Formula & Case & Method & Remark & Thermochemical threshold energy at 0 K [eV] \\
\hline
gas-phase dissociative ionization e⁻ + GaMe2Br → GaMe2⁺ + Br + 2 e⁻ & - & r2SCAN-D4//ωB97X-D3(BJ) & not checked against measurements & 10.13 \\
the gas-phase dissociative electron attachment e⁻ + LaMeCl2 → LaMeCl + Cl⁻ & - & CCSD(T)//ωB97X-D3(BJ) & not checked against measurements & 1.73 \\
gas-phase dissociative ionization e⁻ + nBuSH → CH2CH2SH⁺ (rearranged) + C2H5 + 2 e⁻ & parent molecule: 1-butanethiol & r2SCAN-D4//ωB97X-D3(BJ) & not checked against measurements & 10.07 \\
ionizing electron–NbCl$_{5}$(CO) collision producing NbCl$_{5}$ + CO⁺ + 2e in the gas phase & - & B2GP-PLYP-D3(BJ)//ωB97X-D3(BJ) & not checked against measurements & 14.41 \\
O⁻ formation from gaseous CrO$_{3}$ by electron-induced ion-pair dissociation, leaving CrO$_{2}$⁺ & - & PBE0-D3(BJ)//ωB97X-D3(BJ) & not checked against measurements & 12.49 \\
electron-impact ion-pair formation from gas-phase InH(NH$_{3}$) producing InH⁻ and NH$_{3}$⁺ & - & CCSD(T)//ωB97X-D3(BJ) & not checked against measurements & 10.19 \\
gas-phase dissociative electron attachment e⁻ + 1-C4F8 → CF2CFCF2CF2⁻ + F & parent molecule: octafluoro-1-butene & ωB97M-V//ωB97X-D3(BJ) & not checked against measurements & 3.37 \\
gas-phase dissociative electron attachment e⁻ + Si(CH2tBu)F3 → SiF3 + CH2tBu⁻ & - & B2GP-PLYP-D3(BJ)//ωB97X-D3(BJ) & not checked against measurements & 4.12 \\
the gas-phase dissociative electron attachment e⁻ + Al(vinyl)Cl2 → AlCl2 + C2H3⁻ & - & CCSD(T)//ωB97X-D3(BJ) & not checked against measurements & 3.28 \\
the gas-phase dissociative ionization e⁻ + AlH(OSiMe3) → Al(OSiMe3)⁺ + H + 2 e⁻ & - & r2SCAN-D4//ωB97X-D3(BJ) & not checked against measurements & 9.96 \\
gas-phase dissociative electron attachment e⁻ + MgCp → Mg + Cp⁻ & - & B2GP-PLYP-D3(BJ)//ωB97X-D3(BJ) & not checked against measurements & 0.16 \\
the gas-phase ion-pair formation e⁻ + CuCl(CNMe) → Cu(CNMe)⁺ + Cl⁻ + e⁻ & CNMe: methyl isocyanide & PBE0-D3(BJ)//ωB97X-D3(BJ) & not checked against measurements & 7.18 \\
the gas-phase dissociative electron attachment e⁻ + OsO2Cl → OsO2 + Cl⁻ & - & PBE0-D3(BJ)//ωB97X-D3(BJ) & not checked against measurements & 0.62 \\
fragmentation of gas-phase CH$_{2}$=CF into neutral CH$_{2}$C and the atomic fluorine anion upon electron capture & parent molecule: 1-fluorovinyl radical & r2SCAN-D4//ωB97X-D3(BJ) & not checked against measurements & 1.01 \\
the gas-phase ion-pair formation e⁻ + GaCl3(CO) → GaCl2(CO)⁺ + Cl⁻ + e⁻ & - & CCSD(T)//ωB97X-D3(BJ) & not checked against measurements & 8.22 \\
gas-phase dissociative ionization e⁻ + acnac → CH3C(O)CHC(CH3)N⁺ (rearranged) + CH3 + 2 e⁻ & parent molecule: the neutral radical of the 4-methylamino-3-penten-2-onato ligand & B2GP-PLYP-D3(BJ)//ωB97X-D3(BJ) & not checked against measurements & 8.68 \\